First-principles data

## silver chromium tin selenide AgCr4SnSe8 (F-43m, cubic)
DFT (r2SCAN) results
average atomic basin volume of silver from Bader analysis: 23.5 Å3
average atomic basin volume of chromium from Bader analysis: 11.1 Å3
average atomic basin volume of tin from Bader analysis: 24.9 Å3
average atomic basin volume of selenium from Bader analysis: 28.3 Å3

## platinum gallium oxide PtGaO4 (I41md, tetragonal)
DFT (r2SCAN) results
average atomic basin volume of platinum from Bader analysis: 11.7 Å3
average atomic basin volume of gallium from Bader analysis: 6.9 Å3
average atomic basin volume of oxygen from Bader analysis: 11.0 Å3

## yttrium aluminum silicide Y5AlSi5 (Cmcm, orthorhombic)
DFT (r2SCAN) results
average atomic basin volume of yttrium from Bader analysis: 16.6 Å3
average atomic basin volume of aluminum from Bader analysis: 16.7 Å3
average atomic basin volume of silicon from Bader analysis: 26.6 Å3

## C15H10BrHgI2N3O (P21/m)
r²SCAN+rVV10 results
average atomic basin volume of bromine from Bader analysis: 37.9 Å3

## Ca8AgIn2 (C2/m)
DFT (r2SCAN) results
average atomic basin volume of calcium from Bader analysis: 19.5 Å3
average atomic basin volume of silver from Bader analysis: 70.2 Å3
average atomic basin volume of indium from Bader analysis: 68.7 Å3

## intermetallic La6Mg5Sn (Cmmm, orthorhombic)
DFT (r2SCAN) results
average atomic basin volume of lanthanum from Bader analysis: 31.1 Å3
average atomic basin volume of magnesium from Bader analysis: 29.2 Å3
average atomic basin volume of tin from Bader analysis: 43.6 Å3

## Zr2AsPS2 (Imm2)
DFT (r2SCAN) results
average atomic basin volume of zirconium from Bader analysis: 12.7 Å3
average atomic basin volume of arsenic from Bader analysis: 22.1 Å3
average atomic basin volume of phosphorus from Bader analysis: 21.4 Å3
average atomic basin volume of sulfur from Bader analysis: 21.7 Å3

## rubidium copper carbide RbCuC2 (P42/mmc, tetragonal)
DFT (r2SCAN) results
average atomic basin volume of rubidium from Bader analysis: 31.1 Å3
average atomic basin volume of copper from Bader analysis: 28.5 Å3
average atomic basin volume of carbon from Bader analysis: 19.4 Å3

## Gd3Bi5O12 (I-43m)
DFT (r2SCAN) results
average atomic basin volume of gadolinium from Bader analysis: 14.5 Å3
average atomic basin volume of bismuth from Bader analysis: 24.5 Å3
average atomic basin volume of oxygen from Bader analysis: 14.5 Å3

## intermetallic EuCu2Ga3 (P6/mmm, hexagonal)
DFT (r2SCAN) results
average atomic basin volume of europium from Bader analysis: 19.3 Å3
average atomic basin volume of copper from Bader analysis: 14.7 Å3
average atomic basin volume of gallium from Bader analysis: 17.6 Å3

## intermetallic YIrZn (Cmcm, orthorhombic)
DFT (r2SCAN) results
average atomic basin volume of yttrium from Bader analysis: 15.1 Å3
average atomic basin volume of iridium from Bader analysis: 26.4 Å3
average atomic basin volume of zinc from Bader analysis: 15.0 Å3

## intermetallic Zr5Au3 (P4/mmm, tetragonal)
DFT (r2SCAN) results
average atomic basin volume of zirconium from Bader analysis: 17.3 Å3
average atomic basin volume of gold from Bader analysis: 25.7 Å3